Calculated properties

Formula, Symmetry, Theory, Result
La4RuCu, C2/c, r2SCAN, interband ε2 (0.5 eV) 100; interband ε2 (0.75 eV) 61; interband ε2 (1 eV) 48; interband ε2 (1.25 eV) 37; interband ε2 (1.5 eV) 28; interband ε2 (2 eV) 19
Ga1 In1 Pd6, P4/mmm, r2SCAN, interband ε2 (3 eV) 12; interband ε2 (5 eV) 5.5
Sc3P2, Pnma, r2SCAN, interband ε2 (0.5 eV) 56; interband ε2 (0.75 eV) 33; interband ε2 (1 eV) 20; interband ε2 (1.25 eV) 15; interband ε2 (1.5 eV) 13; interband ε2 (2 eV) 6.6
NiCu3, Pm-3m, r2SCAN, interband ε2 (0.5 eV) 24; interband ε2 (0.75 eV) 50; interband ε2 (1 eV) 41; interband ε2 (1.25 eV) 27; interband ε2 (1.5 eV) 20; interband ε2 (2 eV) 20
C1 La1 Y1, Pmmn, r2SCAN+rVV10, interband ε2 (0.5 eV) 17; interband ε2 (0.75 eV) 13; interband ε2 (1 eV) 15; interband ε2 (1.25 eV) 12; interband ε2 (1.5 eV) 11; interband ε2 (2 eV) 12
Pd7 Sc1 Si2, I4/mmm, r2SCAN, interband ε2 (0.5 eV) 64; interband ε2 (0.75 eV) 34; interband ε2 (1 eV) 19; interband ε2 (1.25 eV) 17; interband ε2 (1.5 eV) 22; interband ε2 (2 eV) 26
Se4 Sn1 Ti1, C2/m, r2SCAN+rVV10, interband ε2 (0.5 eV) 2.3; interband ε2 (0.75 eV) 6.3; interband ε2 (1 eV) 14; interband ε2 (1.25 eV) 12; interband ε2 (1.5 eV) 8.3; interband ε2 (2 eV) 8.8
Ag2 Al6 Ga1, Immm, r2SCAN, interband ε2 (0.5 eV) 158; interband ε2 (0.75 eV) 88; interband ε2 (1 eV) 55; interband ε2 (1.25 eV) 39; interband ε2 (1.5 eV) 33; interband ε2 (2 eV) 26
L12 CoNi3, -, r2SCAN, interband ε2 (3 eV) 10; interband ε2 (5 eV) 3.7
SnTaS3, Pnma, r2SCAN+rVV10, interband ε2 (3 eV) 5.3; interband ε2 (5 eV) 11
Cu1 Sb3 Ti5, P63/mcm, r2SCAN, interband ε2 (3 eV) 10; interband ε2 (5 eV) 13
spinel Ni2CoS4, -, r2SCAN, interband ε2 (3 eV) 10; interband ε2 (5 eV) 3.0
Au1 Ba2 N1 Ni1, P4/mmm, r2SCAN, interband ε2 (3 eV) 5.5; interband ε2 (5 eV) 6.0
Ba4 Ga3 Pt2, C2/m, r2SCAN, interband ε2 (3 eV) 7.2; interband ε2 (5 eV) 4.5
Ca3 In2 Sn3, Cmcm, r2SCAN, interband ε2 (0.5 eV) 56; interband ε2 (0.75 eV) 36; interband ε2 (1 eV) 26; interband ε2 (1.25 eV) 23; interband ε2 (1.5 eV) 23; interband ε2 (2 eV) 27
In4 Sr1 Zn1, Cmcm, r2SCAN, interband ε2 (0.5 eV) 138; interband ε2 (0.75 eV) 85; interband ε2 (1 eV) 50; interband ε2 (1.25 eV) 38; interband ε2 (1.5 eV) 35; interband ε2 (2 eV) 23
YScW2C3, Cm, r2SCAN, interband ε2 (0.5 eV) 47; interband ε2 (0.75 eV) 41; interband ε2 (1 eV) 37; interband ε2 (1.25 eV) 29; interband ε2 (1.5 eV) 23; interband ε2 (2 eV) 14
Ge5 Pd3 Sr2, Ibam, r2SCAN, interband ε2 (0.5 eV) 94; interband ε2 (0.75 eV) 60; interband ε2 (1 eV) 37; interband ε2 (1.25 eV) 25; interband ε2 (1.5 eV) 19; interband ε2 (2 eV) 13
Ir1 La6 P2 S3, C2/m, r2SCAN+rVV10, interband ε2 (3 eV) 9.0; interband ε2 (5 eV) 7.5
Pd3 Pt4 Rh1, I4/mmm, r2SCAN, interband ε2 (0.5 eV) 159; interband ε2 (0.75 eV) 81; interband ε2 (1 eV) 54; interband ε2 (1.25 eV) 40; interband ε2 (1.5 eV) 32; interband ε2 (2 eV) 22
Ru3Rh2Pt, C2/m, r2SCAN, interband ε2 (0.5 eV) 191; interband ε2 (0.75 eV) 107; interband ε2 (1 eV) 94; interband ε2 (1.25 eV) 67; interband ε2 (1.5 eV) 51; interband ε2 (2 eV) 36
Ca2 Cu4 Ge3 Sn1, P-4m2, r2SCAN, interband ε2 (0.5 eV) 57; interband ε2 (0.75 eV) 30; interband ε2 (1 eV) 18; interband ε2 (1.25 eV) 18; interband ε2 (1.5 eV) 19; interband ε2 (2 eV) 7.6
Au1 B2 Zr2, Cmmm, r2SCAN, interband ε2 (3 eV) 13; interband ε2 (5 eV) 8.3
Au6 In1 Y1, C2/m, r2SCAN, interband ε2 (3 eV) 7.9; interband ε2 (5 eV) 5.6
ScZrAs2, R-3m, r2SCAN, interband ε2 (3 eV) 11; interband ε2 (5 eV) 11
Ga7 La2 Pt1, P4mm, r2SCAN, interband ε2 (3 eV) 17; interband ε2 (5 eV) 8.1
Au3 Sr4 Zn1, Pmm2, r2SCAN, interband ε2 (3 eV) 5.0; interband ε2 (5 eV) 4.1
Th1 Tl3, Pm-3m, r2SCAN, interband ε2 (0.5 eV) 58; interband ε2 (0.75 eV) 45; interband ε2 (1 eV) 38; interband ε2 (1.25 eV) 33; interband ε2 (1.5 eV) 31; interband ε2 (2 eV) 16
Ag3 Sr3 Zn2, Cmcm, r2SCAN, interband ε2 (3 eV) 3.9; interband ε2 (5 eV) 2.9
Cu1 In1 Pd4, C2/m, r2SCAN, interband ε2 (3 eV) 10; interband ε2 (5 eV) 5.3
B1 Bi2 Sc6, Fm-3m, r2SCAN, interband ε2 (3 eV) 12; interband ε2 (5 eV) 9.2
Cu5 In1 Sc6, Cmmm, r2SCAN, interband ε2 (0.5 eV) 74; interband ε2 (0.75 eV) 26; interband ε2 (1 eV) 13; interband ε2 (1.25 eV) 10; interband ε2 (1.5 eV) 10; interband ε2 (2 eV) 9.2